DFT results

One Ar atom in a-Sc2O3 was studied in transition-state theory on PBE0-D3(BJ) on r2SCAN+rVV10 geometries (remark: not checked against measurements; a learned potential made the glass; uncertain by an order of magnitude or more; a real film may be far more permeable; in some cells a lower path may be missing, or what the saddle joins is unconfirmed, or the top is approximate, as no saddle converged, or the gas only turns or shifts at the saddle), where its median log10 gas permeability over 5 cells (mol·m⁻¹·s⁻¹·Pa⁻¹, dilute limit, 25 °C) equals -96.8, its median log10 gas permeability over 5 cells (mol·m⁻¹·s⁻¹·Pa⁻¹, dilute limit, 200 °C) equals -66.4 and its median log10 gas permeability over 5 cells (mol·m⁻¹·s⁻¹·Pa⁻¹, dilute limit, 400 °C) equals -50.9.